Simulation summary

Sr₃Mn₂VO₉ in No. 13 by r2SCAN+U shifted to the HSE06 gap → principal index of refraction at λ = 589 nm with vibration direction 24° from c 2.98, refractive index for 589 nm light polarised parallel to the b-axis 3.21, RI at 589 nm (vibration direction 24° from a) 3.49
RbAc₅Se₈ in No. 82 by r2SCAN+rVV10 → mean atoms-in-molecules (AIM) charge on Rb 0.75 e, mean atoms-in-molecules (AIM) charge on Ac 1.99 e, mean atoms-in-molecules (AIM) charge on Se -1.34 e